Simulation summary

Ti3Co3SiGe2 in P-6; PBE; formation energy: -0.66 eV per atom
Cs2TiCl4Br2 in Imm2; SevenNet-0+D3(BJ) (machine-learned potential); formation energy: -1.96 eV per atom
Ti2CN in C2/m; SevenNet-l3i5 (machine-learned potential); formation energy: -1.37 eV per atom
Cs6Cu2SO in P-3m1; PBE (remark: doubtful: it includes the strain energy of another functional's geometry); formation energy: -0.38 eV per atom
hafnium zirconium tungsten oxide (Hf2ZrWO8) in P-4m2; r2SCAN+D3(BJ); formation energy: -3.20 eV per atom
HfZrSe6 in Pm; PBE (remark: doubtful: it includes the strain energy of another functional's geometry); formation energy: -1.04 eV per atom
sodium zirconium tin selenide (Na4ZrSnSe6) in P1; PBEsol; formation energy: -0.98 eV per atom
hafnium zirconium aluminum nitride (Hf3ZrAl4N8) in P-3m1; PET-OMat-S (machine-learned potential); formation energy: -1.21 eV per atom
Li-Ag compound LiAg3 in I4/mmm; PBEsol; formation energy: -0.14 eV per atom
Al3GaAs4 in P-43m; LDA; formation energy: -0.45 eV per atom
MoAsF in R3m, nanosheet, 1 layer; LDA; formation energy: -0.96 eV per atom
MoSiC2 in P6_3mc; r2SCAN; formation energy: 0.23 eV per atom